crystal & symmetry & case & functional & remark & result \\
\hline
SrLi2Pt & Cmcm & - & PET-OMat-S (machine-learned potential) & - & Voigt–Reuss–Hill shear modulus 20.10 GPa; polycrystalline Young's modulus (Hill) 49.54 GPa; ν_VRH 0.233; speed of sound (longitudinal, polycrystalline) 3.279 km/s; polycrystalline transverse sound velocity 1.935 km/s; Debye temperature ΘD from the average sound velocity 224.7 K \\
C7H6N4Te & P-1, #2 & - & r2SCAN+D3(BJ) & doubtful: the cell isn't fully relaxed & enthalpy of formation 0.13 eV/atom \\
CoNi3Cu4 & R3m, #160 & - & r²SCAN & - & mean atomic volume 11.0 Å³ per atom \\
CrNi6Sn & P4/mmm & +2% uniaxial strain along [001] & PET-OMat-S (machine-learned potential) & - & strain energy 2.195 meV/atom; uniaxial tensile stress (negative in compression) 2.990 GPa \\
InBi4Se7 & P-3m1 & +2% biaxial strain in the (0001) plane, other dimensions held & LDA & doubtful: the average over energy may be far from the value at the Fermi level itself, and can even change the other way & density of states within about 0.4 eV of the Fermi energy 0.249 states/eV per atom \\
VWTiHf2N5 & Imm2 & - & MACE-MPA-0 (machine-learned potential) & - & enthalpy of formation -1.31 eV/atom \\
CoNi2Li & P4/mmm, #123 & - & GGA-PBEsol & - & magnetic moment 0.63 μB/atom \\
TiCr2MnO8 & Cm & - & N12 & - & largest on-site spin moment 2.615 μ_B \\